Sr6Ca7 (R-3m)
functional: DFT (r2SCAN)
formation energy: 0.00 eV per atom

ThSi (Pnma)
functional: DFT (r2SCAN)
formation energy: -0.72 eV per atom
measured: formation enthalpy -30.6 kcal/mol, or -0.663 eV/atom (298 K)

Fe7O4(PO4)4 (P-1)
functional: r2SCAN+U
formation energy: -2.08 eV per atom

C14H10O4Sn (P-1)
functional: r2SCAN+rVV10
formation energy: -0.23 eV per atom

SrRhGa2 (Pnma)
functional: DFT (r2SCAN)
formation energy: -0.65 eV per atom

Na2CeNpS4 (P2/m)
functional: DFT (r2SCAN)
formation energy: -2.01 eV per atom

Cs2GaAcI6 (C2/m)
functional: r2SCAN+rVV10
formation energy: -1.48 eV per atom

La3Pd6Ga2 (Im-3m)
functional: DFT (r2SCAN)
formation energy: -0.84 eV per atom

RbNaCo2Cl8 (P1)
functional: r2SCAN+U+rVV10
formation energy: -1.20 eV per atom

BaSrRhO4 (I4mm)
functional: DFT (r2SCAN)
formation energy: -2.17 eV per atom

TlCuMnCl5 (C2/c)
functional: r2SCAN+U+rVV10
formation energy: -1.14 eV per atom

BaAgCd2F8 (P-1)
functional: DFT (r2SCAN)
formation energy: -2.56 eV per atom

LiCoGeO4 (Imma)
functional: r2SCAN+U
formation energy: -1.84 eV per atom

YPt2Ga (P63/mmc)
functional: DFT (r2SCAN)
formation energy: -1.13 eV per atom

Ca3Zn4Ge2 (C2/m)
functional: DFT (r2SCAN)
formation energy: -0.50 eV per atom

SrMgPtZn2 (Imm2)
functional: DFT (r2SCAN)
formation energy: -0.52 eV per atom

La3Ir2Sn7 (Cmmm)
functional: DFT (r2SCAN)
formation energy: -0.71 eV per atom

CePd2Ge (Pnma)
functional: DFT (r2SCAN)
formation energy: -0.87 eV per atom

K2Po5 (C2/m)
functional: r2SCAN+rVV10
formation energy: -0.53 eV per atom

TiRuSi (Pnma)
functional: DFT (r2SCAN)
formation energy: -0.87 eV per atom

CrV3S6 (P6322)
functional: DFT (r2SCAN)
formation energy: -1.13 eV per atom

RbNa6BiO6 (R-3m)
functional: DFT (r2SCAN)
formation energy: -1.42 eV per atom

Lu3Mg2CrS8 (R-3m)
functional: DFT (r2SCAN)
formation energy: -1.89 eV per atom

Co3CdN (Pm-3m)
functional: DFT (r2SCAN)
formation energy: 0.07 eV per atom

Ag5In4 (P-1)
functional: DFT (r2SCAN)
formation energy: 0.00 eV per atom

Zn2GaCr3Te8 (R-3m)
functional: r2SCAN+rVV10
formation energy: -0.43 eV per atom

ScCo4Al (F-43m)
functional: DFT (r2SCAN)
formation energy: -0.26 eV per atom

Ni21InB20 (Pm-3m)
functional: DFT (r2SCAN)
formation energy: -0.24 eV per atom

Ni5CuGa2 (Pbam)
functional: DFT (r2SCAN)
formation energy: -0.26 eV per atom

Y2Ni2Zn (Immm)
functional: DFT (r2SCAN)
formation energy: -0.43 eV per atom

Rb2MnPo2S6 (P63/mcm)
functional: r2SCAN+rVV10
formation energy: -0.71 eV per atom

CePuMg2Hg4 (R-3m)
functional: DFT (r2SCAN)
formation energy: -0.44 eV per atom